Simulation summary

A Zn atom (bonded to 4 O; 3.91 Å from the defect) at interstitial H (charge -1; as H on metal; nearest metals Ga at 1.5 Å, Ga at 3.6 Å, Ga at 3.6 Å and Zn at 3.9 Å) in amorphous InGaZnO4 of low density (4.75 g/cm³) was studied in DFT (r2SCAN) (remark: such values missed their lab check; a learned potential made the glass; usually not the lowest form at this charge), where its C_Q (e²qQ/h) of ⁶⁷Zn equals -21.8 MHz and its asymmetry ηQ of the quadrupole coupling tensor equals 0.63.